r2SCAN+rVV10 gives the reaction O-H* + Y(MeCp)3 → O-Y(MeCp)2* + MeCpH (Y(MeCp)3 = tris(methylcyclopentadienyl)yttrium) at a full inhibitor layer of aniline (bound by aniline + OH* → C6H6N* + H2O; 4.2 per nm²), less one molecule per cell, on amorphous HfO2 with 6.7 OH per 100 Å² of surface (A = 1.19 nm² per cell) (remark: a surface atom is drawn up, over an unknown barrier; an unconfirmed saddle; one patch of a glass that a learned potential made) an interatomic distance between the reacting hydrogen and carbon atoms at the transition state of 1.31 Å, an interatomic distance between the reacting yttrium and oxygen atoms at the transition state of 2.40 Å, an interatomic distance between the reacting oxygen and hydrogen atoms at the transition state of 1.32 Å, a d(Y–C)_TS, shortest of 5 reacting pairs of 2.87 Å and a longest of 5 reacting Y–C distances in the TS geometry of 3.81 Å.
transition-state theory on r2SCAN+rVV10 gives the reaction O-H* + MoO2Cl2 → O-MoO2Cl* + HCl at a full inhibitor layer of octylphosphonic acid (bound by OctPO3H2 + OH* → PC8H18O3* + H2O; 4.1 per nm²), less one molecule per cell, on amorphous SiO2 with 4.1 OH per nm² (1.45 nm² cell, gas at 10 Pa) (remark: not checked against measurements; from a constrained structure, not a true saddle; one patch of a glass that a learned potential made; the reference layer relaxed to a lower form; the separated products may be too high; the slab has a lower form; the top may be a constrained point on the way into the layer; with estimated vibrations) a log10(net TOF / s⁻¹) at 250 °C, without competing reactions of 1.5, a log10(net TOF / s⁻¹) at 400 °C, without competing reactions of 1.0 and a log10(net TOF / s⁻¹) at 550 °C, without competing reactions of 0.8.
transition-state theory on r2SCAN+rVV10 predicts that the reaction Ru(tmm)(CO)3 → Ru(tmm)(CO)2* + CO (Ru(tmm)(CO)3 = tricarbonyl(trimethylenemethane)ruthenium) on TiN(111) fully covered by NH groups sitting where the next N atoms would be (in-plane cell area 0.93 nm², pressure of the gas 10 Pa) (remark: this method missed its lab check on sticking probabilities; a product has no bond to the surface, and might desorb) has a log10(k_rev/s⁻¹) at 250 °C of 9.1.